Simulation summary

* Ge2H6O2Se (Cmcm): rVV10 average electron effective mass 0.49 mₑ
* Sr2Ti3O8 (C2/m, #12): DFT-PBEsol (remark: doubtful) average electron effective mass 2.07 mₑ
* SiP2O7 (P63/m), +2% biaxial strain in the (0001) plane, other dimensions held: DFT-PBEsol average electron effective mass 0.54 mₑ
* C6H8Br2N2Ni (P2/c, #13), at the lattice parameters of C6H8Cl2N2Ni: DFT-HSE06 average electron effective mass 1.75 mₑ